interstitial H near the interface of HfO2 on In-terminated InP(001), 4.3 Å into the amorphous HfO2 from interface 1, the upper cation-terminated (001) face of InP against HfO2, bonded to 1 O at charge +1, bonded to 3 Hf at charge -1
functional: hybrid DFT (HSE06)
remark: one site in one model; shallow levels aren't counted; includes a wider rearrangement of the stack
sole stable charge state within the InP band gap: 1 e